First-principles data

[r²SCAN] B2 nickel monoaluminide (space group #221), +1.5% shear strain between [110] and [001] (remark: without LO-TO splitting): highest zone-center phonon frequency = 320 cm⁻¹